Computed values

With PBE, we obtain for HfPtS4 [P2/m] an electron effective mass of 0.43 m0.
Calculations on GaHfP$_{2}$F [P$\bar{6}$m2, No. 187] with r²SCAN+rVV10 yield an atomic volume of 19 A^3/atom.
With r²SCAN, we obtain for V$_{8}$CN [P4/mmm, No. 123] (remark: doubtful: it includes the strain energy of another functional's geometry) a ΔE$_{f}$ of -0.4 eV/atom.
With PBE, we obtain for BaSrGa4 [Pmmm] (on the lattice of BaCaGa4) a D(E) averaged from about 0.2 eV below to about 0.2 eV above E$_{F}$ of 0.516 states/eV per atom.